Computed values

When AsIn2Sb [P1, #1] is calculated with mBEEF (remark: doubtful: it includes the strain energy of another functional's geometry), the ΔE relative to the Pmc21 configuration is 6.906 meV atom⁻¹.